When an O atom (bonded to 3 In and 1 Zn at 1.96 to 2.28 Å) in low-density a-InGaZnO4 model with ρ = 5.53 g·cm⁻³ (non-defective cell, melt-quench realization 2) is calculated with r2SCAN with semicore states (remark: such values missed their lab check; a learned potential made the glass), the quadrupole coupling C_Q of ¹⁷O is 2.65 MHz.